Simulation summary

DFT (r2SCAN) gives AlP3Si (space group Pnma) an average Bader charge of Al of 2.17 e, an average Bader charge of Si of 2.08 e and an average Bader charge of P of -1.42 e.
DFT (r2SCAN) predicts that CCl2La4N (space group P2/m) has an average Bader charge of La of 1.43 e, an average Bader charge of C of -2.09 e, an average Bader charge of N of -1.86 e and an average Bader charge of Cl of -0.88 e.
DFT (r2SCAN) gives Au2CaIn5 (space group Immm) an average Bader charge of Ca of 1.47 e, an average Bader charge of Au of -1.23 e and an average Bader charge of In of 0.20 e.
r2SCAN+rVV10 predicts that CuSr2 (space group Pnma) has an average Bader charge of Sr of 0.75 e and an average Bader charge of Cu of -1.50 e.
DFT (r2SCAN) predicts that CoIr3 (space group P-6m2) has an average Bader charge of Co of 0.44 e and an average Bader charge of Ir of -0.15 e.
DFT (r2SCAN) gives MnO6RuTl (space group P312) an average Bader charge of Tl of 1.73 e, an average Bader charge of Mn of 2.00 e, an average Bader charge of Ru of 2.15 e and an average Bader charge of O of -0.98 e.
DFT (r2SCAN) gives AlFe3Ti2 (space group P4/mmm) an average Bader charge of Ti of 1.29 e, an average Bader charge of Fe of -1.43 e and an average Bader charge of Al of 1.72 e.
r2SCAN+rVV10 gives vanadocene (C10H10V) an average Bader charge of V of 1.27 e, an average Bader charge of C of -0.20 e and an average Bader charge of H of 0.07 e.